First-principles data

r2SCAN meta-GGA run on Y₅Sb₃ in P6₃/mcm finished: shear modulus = 41 GPa, Young's modulus = 104 GPa
HSE06 hybrid DFT run on SrCd₁₅O₁₆ in Im3̄m finished: calculated band gap = 1.07 eV
r2SCAN meta-GGA run on BaZr₄S₈ in R3̄m finished: magnetic moment = 0.00 μB per atom
r2SCAN+rVV10 run on hexagonal GST-147 finished: density = 6.35 g/cm³, energy above competing phases = 5 meV/atom, cohesive energy = 2.85 eV/atom; vs experiment: density 6.503 g/cm³ (trigonal, calculated from lattice parameters)
r2SCAN+rVV10 run on LiNbF6 in R-3 finished: electron effective mass = 17.62 electron masses
an optimally tuned hybrid (PBE-based, with a spin-orbit correction) run on Sn₂(BF₄)F₃ in Pnma finished: calculated excess of the least direct gap over the band gap, by the optimally tuned hybrid = 0.01 eV
r2SCAN meta-GGA run on MnSiB in P2₁/m finished: volume = 9.8 Å³ per atom
r2SCAN meta-GGA run on VMn2Al5 in I4/mmm finished: calculated band gap = 0.00 eV